Calculated properties

[r2SCAN+rVV10] H-capped Si(110) with H bonded 1:1 to the top-layer Si atoms, surface Si atom (bonded to 4 Si; 1.9 Å below the surface's top heavy atom; one of 12 alike): Si–Si bond length = 2.35 Å
[r2SCAN] alpha-Al2O3 (R-3c), Ru on Al's site, net spin 3 μB at charge +2 and 2 μB at charge +1 (remark: such values missed their lab check): emission linewidth at 0 K for electron capture by the +2 charge state = 0.69 eV